{"formula": "Br₈Mn₃Sr", "sg": "R3̄m", "xc": "r²SCAN+U+rVV10", "net magnetic moment of the monolayer [μB per formula unit]": 15, "vertical distance between the top and bottom atoms of a layer [Å]": 3.12, "relaxation strain of the exfoliated layer [%]": -0.2, "layer-to-layer distance in the crystal [Å]": 6.25, "shortest distance between atoms in adjacent layers [Å]": 3.82}
{"formula": "O₆Sb₂W", "sg": "P1̄", "case": "antisite W on the Sb sublattice, site 2i at 0.38 0.92 0.33", "xc": "r²SCAN with HSE06 band edges", "remark": "further charges may be stable", "(3+/2+) CTL above the VBM [eV]": 2.06, "(3+/2+) CTL below the CBM [eV]": 0.39}
{"formula": "LaTa7O19", "sg": "P-6c2", "case": "(0001) surface, ending in half a plane of O over O", "xc": "r²SCAN", "ESS − EV (filled surface states) [eV]": 0.76, "directionally averaged tensile surface stress [N/m]": 2.1}
{"formula": "wurtzite SZn", "sg": "P6₃mc", "case": "Cu-on-Zn substitution", "xc": "r²SCAN with HSE06 band edges", "remark": "further charges may be stable", "number of unpaired spins in charge state 0": 1, "number of unpaired spins in charge state -1": 0.00}
{"formula": "zinc-blende ZnSe", "sg": "F-43m", "case": "Se on Zn's site", "xc": "DD-RSH-CAM", "(−/2−) CTL above the VBM [eV]": 2.34, "(−/2−) CTL below the CBM [eV]": 0.71}
{"formula": "wurtzite GaN", "sg": "P6₃mc", "case": "Co-on-Ga substitution", "xc": "r²SCAN with HSE06 band edges", "E_ZPL (hole capture, initial charge -1) [eV]": 1.80, "relaxation energy E_rel (hole capture, initial charge -1) [eV]": 0.36, "mean phonon energy ħω for hole capture at q = -1 [meV]": 74, "S (Huang–Rhys, lower bound) for h⁺ capture at q = -1": 5.0, "classical barrier ΔEb for non-radiative hole capture in the -1 charge state [eV]": 1.41, "luminescence peak if a centre of charge -1 captures a hole radiatively [eV]": 1.44}
{"formula": "CdCsH₅Rb₂", "sg": "I4/mcm", "case": "vacancy on the H sublattice, site 4c at 0 0 0, in equilibrium with the phases into which the crystal would decompose", "xc": "r²SCAN with HSE06 band edges", "remark": "further charges may be stable", "charge-state +1 formation energy (EF at the VB maximum) [eV]": -1.85, "charge-state 0 formation energy (EF at the VB maximum) [eV]": 0.71, "charge-state -1 formation energy (EF at the VB maximum) [eV]": 4.62}
{"formula": "Ge₂LiPr (001) surface", "sg": "Pnma", "case": "Ge-terminated, with Pr beneath", "xc": "r²SCAN", "directionally averaged tensile surface stress [N/m]": -0.5}